Simulation summary

According to HSE06, the Te(Pb)[0] defect (next to 3 Se and 3 Te) in ordered PbS0.25Se0.25Te0.5 (space group R-3m) (32-atom cell) has a calculated widest DOS gap near the Fermi level EF of 0.772 eV and a calculated energy separation between the highest filled and lowest empty states of 0.772 eV.
According to r2SCAN, a (010)-oriented surface of Ba2In (space group Pnma) (8.8 Å film) has a calculated energy gap of 0.00 eV.